Experimentally, MnO (Fm-3m) has an ordered moment of 5 μB (for Mn, neutron diffraction). With hybrid DFT (HSE06), we obtain for MnO [P42/mmc] (remark: not the ground state) an electronic density of states near the Fermi level (within about 0.2 eV) of 0.084 states/eV per atom, a spin polarization P close to the Fermi level of 37.77 % and a max. atomic spin moment m_s of 4.295 μ_B.
Calculations on MgPd5 [P-62m] with rSCAN (remark: doubtful) yield an electronic density of states near the Fermi level (within about 0.2 eV) of 1.125 states/eV per atom.
With DFT (LDA), we obtain for SnZn2AuBa [I4mm] an electronic density of states near the Fermi level (within about 0.2 eV) of 0.407 states/eV per atom.
With r2SCAN+SOC, we obtain for ZnPt2ScLa [I-4m2] (+3% biaxial strain in the (001) plane) an electronic density of states near the Fermi level (within about 0.2 eV) of 0.692 states/eV per atom, an E_strain of 13.86 meV/atom and an average in-plane stress (tensile positive) of 3.357 GPa.
Calculations on PdHf2N [R3m] with r2SCAN+rVV10 yield an electronic density of states near the Fermi level (within about 0.2 eV) of 0.584 states/eV per atom and an avg. Fermi velocity v_F of 3.063 10⁵ m/s.
With MS2, we obtain for ZnScMg2 [F-43m] an electronic density of states near the Fermi level (within about 0.2 eV) of 0.432 states/eV per atom and an avg. Fermi velocity v_F of 6.103 10⁵ m/s.
With r2SCAN+SOC, we obtain for Al3CuRhPt [Pmm2] (on the lattice of PtAgCuAl3) an electronic density of states near the Fermi level (within about 0.2 eV) of 0.455 states/eV per atom.
With mBEEF, we obtain for ReMo2SSe5 [Cm] (-1.6% biaxial strain in the (001) plane) an electronic density of states near the Fermi level (within about 0.2 eV) of 0.452 states/eV per atom.
With r2SCAN+SOC, we obtain for Rh [Im-3m] an electronic density of states near the Fermi level (within about 0.2 eV) of 1.534 states/eV per atom, a max. atomic spin moment m_s of 0.763 μ_B, a highest atom-resolved orbital moment m_L in absolute value of 0.075 μ_B and a structural energy difference ΔE relative to the fcc phase of 326.4 meV/atom.
With DFT-PBEsol, we obtain for CaCuF6 [R-3] (-0.8% biaxial strain in the (0001) plane) (remark: doubtful: the average over energy may be far from the value at the Fermi level itself, and can even change the other way) an electronic density of states near the Fermi level (within about 0.2 eV) of 0.656 states/eV per atom.
Calculations on SnSi3Ge4 [P3m1] with DFT (LDA) yield an electronic density of states near the Fermi level (within about 0.2 eV) of 0.110 states/eV per atom.
With r2SCAN+SOC, we obtain for ZrAg5Sb [P4/mmm] an electronic density of states near the Fermi level (within about 0.2 eV) of 0.657 states/eV per atom.